When orthorhombic InSb [Cmcm] (biaxially strained by -1% in the (010) plane) is calculated with PBEsol, the near-Fermi-level density of states (DOS, window half-width ≈ 0.4 eV) is 0.378 states/eV per atom, the strain energy is 1.962 meV/atom and the mean biaxial stress (tension positive) is -0.898 GPa.

When monoclinic Au2GaTe3 [Cc] is calculated with LDA, the near-Fermi-level density of states (DOS, window half-width ≈ 0.4 eV) is 0.377 states/eV per atom.